First-principles data

1. BaPd2InAl [Cmme], Y substituting for Ba, 1 in 6: r2SCAN meta-GGA average DOS within approximately ±0.4 eV of the Fermi level 0.504 states/eV per atom
2. Ca2Rh3P [R-3m], rhodium-site nickel, 1 of 12 replaced: HSE06 hybrid DFT average DOS within approximately ±0.4 eV of the Fermi level 0.350 states/eV per atom
3. Ir4Sn3Pb [Imm2]: DFT (PBEsol) average DOS within approximately ±0.4 eV of the Fermi level 0.452 states/eV per atom, enthalpy of mixing ΔH_mix from the P63/mmc end members IrSn and IrPb 1.714 meV atom⁻¹
4. Au5CuBi [P4/mmm], copper-site silver, 1 of 4 replaced: r²SCAN+rVV10 average DOS within approximately ±0.4 eV of the Fermi level 0.334 states/eV per atom
5. Zr6RhAs2 [P31m]: AM05 average DOS within approximately ±0.4 eV of the Fermi level 0.830 states/eV per atom
6. Ti3C2N [C2/m]: TM average DOS within approximately ±0.4 eV of the Fermi level 0.260 states/eV per atom
7. RuCu3Al6 [P3m1]: DFT-LDA average DOS within approximately ±0.4 eV of the Fermi level 0.219 states/eV per atom
8. WSn3S5Se3 [Cm], neutral selenium vacancy (site 2 of 3), supercell of 24 atoms: HSE06 hybrid DFT average DOS within approximately ±0.4 eV of the Fermi level 0.012 states/eV per atom
9. Ta2Co [I4/mcm], Pb substituting for Co, 1 in 8: HSE06 hybrid DFT average DOS within approximately ±0.4 eV of the Fermi level 0.573 states/eV per atom
10. Mg2CoZn3 [R-3m], neutral magnesium vacancy, supercell of 24 atoms: BEEF-vdW average DOS within approximately ±0.4 eV of the Fermi level 0.531 states/eV per atom
11. tetragonal VIr, iridium-site silicon, 1 of 16 replaced: r²SCAN+rVV10 average DOS within approximately ±0.4 eV of the Fermi level 0.918 states/eV per atom
12. LaCo4B [P6/mmm], lanthanum-site calcium (20-fold site), 1 of 6 replaced: HSE06 hybrid DFT (remark: doubtful: the cells may be in different spin or electronic states, so their differences needn't come from the stated change) average DOS within approximately ±0.4 eV of the Fermi level 0.367 states/eV per atom, spin polarization around the Fermi energy -21.97 %, total spin magnetic moment of the cell 31.85 Bohr magnetons, highest spin moment of any atom 1.980 Bohr magnetons